LAK on r2SCAN geometries gives an In atom (bonded to 4 O and 1 H; to 5 O without the defect; 1.84 Å from the defect) at an O vacancy holding two H (charge 0; as two H on metals; the missing O was bonded to 2 In, 1 Ga and 1 Zn; nearest metals In at 2.1 Å, Zn at 2.2 Å, Ga at 2.3 Å, In at 2.6 Å and Zn at 3.0 Å) in amorphous form of InGaZnO$_4$ (remark: such values missed their lab check, which had only other elements; a learned potential made the glass) a nuclear quadrupole interaction constant C_Q(¹¹⁵In) of -254 MHz.

HSE06 on r2SCAN geometries predicts that an In atom (bonded to 5 O; to 6 O without the defect; 2.37 Å from the defect) at an O vacancy (charge 0; the missing O was bonded to 4 In; nearest metals In at 1.7 Å, In at 2.1 Å, In at 2.2 Å, In at 2.4 Å and Ga at 3.4 Å) in amorphous indium gallium zinc oxide with an atomic ratio of In:Ga:Zn = 3:1:2 (remark: such values missed their lab check, which had only other elements; a learned potential made the glass; includes a lasting rearrangement of the glass) has a nuclear quadrupole interaction constant C_Q(¹¹⁵In) of 176 MHz.